Computed values

Compound  Space group  System  Method  Remark  Result  measured
rutile tin(IV) oxide  P4<sub>2</sub>/mnm  shear strain of +1.5% between the [100] and [001] directions  MACE-MPA-0+D3(BJ) (machine-learned potential)  without LO-TO splitting  highest Γ-point phonon frequency 727 cm^-1  unstrained SnO2 (rutile, P42/mnm): highest zone-centre phonon 782 cm⁻¹ (single crystal, B2g)
B20 cobalt monogermanide  P2<sub>1</sub>3  -  PBEsol  -  cell parameter a 4.568 Å; ρ 9.166 g/cm3; mean distance to the closest neighbouring atom 2.361 Å  a = 4.637 Å (FeSi type (B20)); CoGe (Ni3Sn4 type, C2/m): density 8.24 g/cm³ (pycnometric)
tetragonal BaSrIrO<sub>4</sub>  I4mm  ε<sub>biax</sub> = -1.2% in the (001) plane  MACE-MPA-0 (machine-learned potential)  -  volume per atom 14.9 Å³/atom  -
rhombohedral Hf<sub>2</sub>Zr<sub>2</sub>C<sub>3</sub>N  R-3m  ε<sub>biax</sub> = -2.4% in the (0001) plane  r²SCAN  -  near-Fermi-level density of states (DOS, window half-width ≈ 0.2 eV) 0.164 states/eV per atom  -